First-principles data

intermetallic Ti3NbRu4 (Pmmm) was studied in GGA-PBEsol, where its lowest optical-branch frequency at the BZ center (negative for an imaginary mode) equals 113.3 cm-1, its electron-phonon coupling constant λ equals 0.296 and its mean free path of electrons at room temperature equals 15.76 nm. intermetallic TiAgGa (Amm2) was studied in r2SCAN meta-GGA, where its density of states within about 0.4 eV of the Fermi energy equals 0.690 states/eV per atom, its intraband plasma frequency ωp (isotropic average) equals 3.676 eV and its direction-averaged ρλ equals 13.99 10⁻¹⁶ Ω m². Zn3HgS2Se2 (Pm) (+3% uniaxial strain along [100], other dimensions held) was studied in HSE06 hybrid DFT (remark: without LO-TO splitting), where its highest Γ-point phonon frequency equals 302 cm-1. Within PBEsol+DMFT, copper platinum fluoride (CuPtF6) (R-3) (+1% uniaxial strain along [0001]) is found to have a calculated electronic band gap of 2.64 eV.